Simulation summary

With AM05, we obtain for Ta on the Cu site (TaCu) in L12 Au3Cu (1 in 8) (remark: doubtful: it includes the strain energy of another functional's geometry) a substitution energy of 0.68 eV.
Calculations on Sc on the Y site (ScY) in Cu2Ir7LaY2 [C2/m, No. 12] (1 in 6) with PET-OMAD-S (machine-learned potential) yield a substitution energy of 0.22 eV.
Calculations on N on the C site (NC) in CI2Y2 [R-3m, No. 166] (1 in 7) with PET-MAD-S 1.6+D3(BJ) (machine-learned potential) yield a substitution energy of -2.68 eV.
Calculations on Ge on the B site (GeB) in BCa3O3Sb [P63/mmc, No. 194] (1 in 6) with PBEsol+D3(BJ) (remark: doubtful: it includes the strain energy of another functional's geometry) yield a substitution energy of 3.84 eV.